Calculated properties

According to the Bethe-Salpeter equation (on r2SCAN's bands), potassium trichloride (P2/m, no. 10) has a binding energy of the lowest singlet exciton by the Bethe-Salpeter equation of 1.795 eV, a height of the first bright exciton above the lowest singlet of 509 meV, a total oscillator strength of the first bright exciton of 12.54 per nm³, a best-polarised oscillator strength of the first bright exciton of 37.6 per nm³ and a height of the lowest singlet exciton above the lowest triplet of 718.6 meV.
At the the Bethe-Salpeter equation (on r2SCAN's bands) level, Li2 Na1 Nb1 O4 (Pmn2_1, no. 31) shows a binding energy of the lowest singlet exciton by the Bethe-Salpeter equation of 2.363 eV, a height of the first bright exciton above the lowest singlet of 316 meV, a separation of the lowest singlet from the first that isn't dark of 0.000 meV, a total oscillator strength of the first bright exciton of 0.13 per nm³, a best-polarised oscillator strength of the first bright exciton of 0.4 per nm³ and a height of the lowest singlet exciton above the lowest triplet of 337.6 meV.
At the the Bethe-Salpeter equation (on r2SCAN's bands) level, berlinite (AlPO4) (P3121) shows a binding energy of the lowest singlet exciton by the Bethe-Salpeter equation of 1.198 eV, a height of the first bright exciton above the lowest singlet of 1083 meV, a separation of the lowest singlet from the first that isn't dark of 59 meV, a total oscillator strength of the first bright exciton of 0.21 per nm³, a best-polarised oscillator strength of the first bright exciton of 0.6 per nm³ and a height of the lowest singlet exciton above the lowest triplet of 198.7 meV.
According to the Bethe-Salpeter equation (on r2SCAN's bands), Li2HfTeO6 (R3) has a binding energy of the lowest singlet exciton by the Bethe-Salpeter equation of 1.071 eV, a height of the first bright exciton above the lowest singlet of 464 meV, a total oscillator strength of the first bright exciton of 0.28 per nm³, a best-polarised oscillator strength of the first bright exciton of 0.4 per nm³ and a height of the lowest singlet exciton above the lowest triplet of 253.3 meV.
At the the Bethe-Salpeter equation (on r2SCAN's bands) level, Ca2 Mo1 O6 Sr1 (R3, no. 146) (gap: HSE06) shows a binding energy of the lowest singlet exciton by the Bethe-Salpeter equation of 1.474 eV, a height of the first bright exciton above the lowest singlet of 505 meV, a total oscillator strength of the first bright exciton of 0.20 per nm³, a best-polarised oscillator strength of the first bright exciton of 0.6 per nm³ and a height of the lowest singlet exciton above the lowest triplet of 332.2 meV.
According to the Bethe-Salpeter equation (on r2SCAN's bands), sodium cyanate (Pmn2_1, no. 31) has a binding energy of the lowest singlet exciton by the Bethe-Salpeter equation of 2.412 eV, a height of the first bright exciton above the lowest singlet of 622 meV, a total oscillator strength of the first bright exciton of 0.25 per nm³, a best-polarised oscillator strength of the first bright exciton of 0.7 per nm³ and a height of the lowest singlet exciton above the lowest triplet of 1076.7 meV.
At the the Bethe-Salpeter equation (on r2SCAN's bands) level, barium silicofluoride (R-3m, no. 166) (gap: G0W0) shows a binding energy of the lowest singlet exciton by the Bethe-Salpeter equation of 1.633 eV, a height of the first bright exciton above the lowest singlet of 582 meV, a total oscillator strength of the first bright exciton of 5.25 per nm³, a best-polarised oscillator strength of the first bright exciton of 7.9 per nm³ and a height of the lowest singlet exciton above the lowest triplet of 294.5 meV.
At the the Bethe-Salpeter equation (on r2SCAN's bands) level, Ag1 La1 O2 (R-3m, no. 166) shows a binding energy of the lowest singlet exciton by the Bethe-Salpeter equation of 0.564 eV, a height of the first bright exciton above the lowest singlet of 0.000 meV, a separation of the lowest singlet from the first that isn't dark of 0.000 meV, a total oscillator strength of the first bright exciton of 8.00 per nm³ and a best-polarised oscillator strength of the first bright exciton of 12.0 per nm³.
At the the Bethe-Salpeter equation (on r2SCAN's bands) level, Be1 F6 Rb1 Sb1 (P2_1, no. 4) (gap: HSE06) shows a binding energy of the lowest singlet exciton by the Bethe-Salpeter equation of 2.252 eV, a height of the first bright exciton above the lowest singlet of 0.000 meV, a total oscillator strength of the first bright exciton of 2.51 per nm³, a best-polarised oscillator strength of the first bright exciton of 7.5 per nm³ and a height of the lowest singlet exciton above the lowest triplet of 1475.3 meV.
According to the Bethe-Salpeter equation (on r2SCAN's bands), Lu2HfO5 (P-1) has a binding energy of the lowest singlet exciton by the Bethe-Salpeter equation of 0.508 eV, a height of the first bright exciton above the lowest singlet of 198 meV, a separation of the lowest singlet from the first that isn't dark of 0.000 meV, a total oscillator strength of the first bright exciton of 0.16 per nm³, a best-polarised oscillator strength of the first bright exciton of 0.5 per nm³ and a height of the lowest singlet exciton above the lowest triplet of 63.0 meV.
At the the Bethe-Salpeter equation (on r2SCAN's bands) level, (H3O)MgF3·6H2O (R3) shows a binding energy of the lowest singlet exciton by the Bethe-Salpeter equation of 1.749 eV, a height of the first bright exciton above the lowest singlet of 48 meV, a separation of the lowest singlet from the first that isn't dark of 48 meV, a total oscillator strength of the first bright exciton of 1.71 per nm³, a best-polarised oscillator strength of the first bright exciton of 2.6 per nm³ and a height of the lowest singlet exciton above the lowest triplet of 307.7 meV.
According to the Bethe-Salpeter equation (on r2SCAN's bands), Mg2HfTiO6 (R3) has a binding energy of the lowest singlet exciton by the Bethe-Salpeter equation of 1.395 eV, a height of the first bright exciton above the lowest singlet of 64 meV, a total oscillator strength of the first bright exciton of 0.29 per nm³, a best-polarised oscillator strength of the first bright exciton of 0.4 per nm³ and a height of the lowest singlet exciton above the lowest triplet of 249.7 meV.